Computed values

Crystal & Space group & System & Functional & Remark & Surface energy [J/m²] \\
\hline
PdSn & P6$_3$/mmc & (10$\bar{1}$0) surface, 10.6 Å film & r2SCAN & - & 0.98 \\
Y$_4$AgZn & P4/mmm & (110) surface, 12.5 Å film & HISS & doubtful: it includes the strain energy of another functional's geometry & 1.02 \\
Ti$_2$W$_2$CN & I$\bar{4}$m2 & (100) surface, 6.3 Å film & PBEsol & - & 2.42 \\
ScIn$_2$N$_3$ & P3m1 & (11$\bar{2}$0) surface, 3.5 Å film & r2SCAN & - & 1.38 \\
BaNiSb & P2$_1$3 & (001) surface, 6.8 Å film & MACE-MPA-0 (machine-learned potential) & - & 0.58 \\
AuGaTe$_3$ & P$\bar{1}$ & (010) surface, 12.8 Å film & LDA & doubtful: it includes the strain energy of another functional's geometry & 0.33 \\
Nb7Mn6 & R-3m & (10-11) surface, 12.6 Å film & r2SCAN & - & 2.34 \\
TiPd$_7$Cu$_4$ & P$\bar{3}$m1 & (10$\bar{1}$0) surface, 7.4 Å film & LDA & doubtful: it includes the strain energy of another functional's geometry & 2.00 \\